Calculated properties

Compound; System; Method; Remark; Result
H-covered Si(001)-2×1 with unrebonded SB steps; reaction SiH2(g) + H* → SiH3* (insertion in a surface bond) at a surface Si atom at a step's edge, 4.73 nm² cell; ωB97M-V//r2SCAN+rVV10; "not checked against measurements; a structure isn't fully relaxed"; "binding energy before reaction (negative if bound) -0.90 eV; reaction energy relative to the separated reactants -2.55 eV"
α-cristobalite SiO2(101) terminated by 4.9 non-geminal single silanol groups per nm²; "reaction O-SiH2(NEt2)* + O → O-SiH(NEt2)* + OH (hydrogen abstraction by a radical; following O-H* + SiH2(NEt2)2 → O-SiH2(NEt2)* + HNEt2; the grafted Si is bonded to one O of the surface), 1.63 nm² cell"; HSE06-D3(BJ)//r2SCAN+rVV10; not checked against measurements; "binding energy before reaction (negative if bound) -0.08 eV; E_rxn (separated products vs. separated reactants) -0.47 eV"